1. the reaction HF* → F* + H* on Mo(111): rev-vdW-DF2 (remark: not checked against measurements) reaction energy relative to isolated adsorbed species, without coadsorbate interactions -1.51 eV
2. Ru(OH)(ad) + H(ad) → Ru(ad) + H$_2$O(ad) on Ru(10$\bar{1}$1): optB88-vdW//rev-vdW-DF2 (remark: this method puts whole depositions too far uphill) reaction energy relative to isolated adsorbed species, without coadsorbate interactions 0.94 eV